Compound & System & Functional & Deformation energy of the sheet [eV] \\
\hline
one Cs atom on free-standing monolayer 1H-MoS2 with three empty S columns about one ring & at the transition state for passing through & r2SCAN+rVV10 & 2.91 \\
one Cd atom on defect-free freestanding single-layer GaS & transition state for permeation through the layer & r2SCAN+rVV10 & 3.65 \\